Calculated properties

Calculations on the B1 HoSe (100) surface with r²SCAN yield a surface formation energy of 0.48 J/m2. Calculations on the Al9ErNi3 (11-29) surface in R32 (no spin) with r²SCAN yield a surface formation energy of 1.83 J/m2.